Computed values

| Crystal | Case | Functional | Remark | Gibbs free energy of the reactant complex relative to the separated reactants at 25 °C [kJ mol⁻¹] | First transition-state free energy referenced to the reactants at infinite separation (indium–oxygen bond formation, 25 °C) [kJ mol⁻¹] | Gibbs free energy of the intermediate (bond intact, new non-water ligand on the metal) relative to the separated reactants at 25 °C [kJ mol⁻¹] | Relative free energy of the product complex (PC) at 25 °C, with the sum of the isolated reactants set to zero [kJ mol⁻¹] |
|---|---|---|---|---|---|---|---|
| the aqueous oxidation of the In-N bond of In(OH)2(H2O)-NH2 (a cluster model of InN) by H2O2 | 3 further explicit waters, etchant at 1 mol/L, multistep oxidation | ωB97M-V/SMD//B3LYP-D4 | this method missed its lab check; includes the metal's uptake of water; the metal may hold too few waters | -7.4 | 31.7 | -7.9 | -83.4 |